C₂₈H₂₈N₂O₈ [P1̄, No. 2] by r²SCAN+rVV10 shifted to the HSE06 gap => threshold energy for direct absorption of 1 per micrometer 3.88 eV, computed absorption threshold measured from the band-gap energy 0.09 eV, threshold energy for direct absorption of 10 per micrometer 3.96 eV, direct optical absorption coefficient α at λ = 589 nm 0.00 per μm, ideal solar conversion efficiency of a 0.5 micron thick PV cell without phonon-assisted absorption 0.1 %
CsW3Cl9 [P-3] by r²SCAN+U+rVV10 shifted to the HSE06 gap => index of refraction at 589 nm for light polarized perpendicular to the c-axis 2.53, refractive index along the c axis at 589 nm 2.49
Hf2ZrAu6 [C2/m] by r²SCAN => size of the Zr NMR quadrupolar coupling C_Q 7.94 MHz, Zr NQR frequency ν_NQR (highest line) 2.33 MHz
ScMgIr2 [P4/mmm] by r²SCAN => Im ε_inter at ħω = 3 eV 8.2, Im ε_inter at ħω = 5 eV 12